Calculated properties

According to r2SCAN+rVV10, a surface O atom (bonded to 5 Al; 2.2 Å below the adsorbate-free surface's top heavy atom; one of 3 alike) beside intact adsorbed hexafluorobutadiene on bare α-Al2O3(0001) (coverage 0.73 per nm²) has a shortest O-Al bond distance of 1.86 angstrom and a longest O–Al bond length of 2.19 angstrom.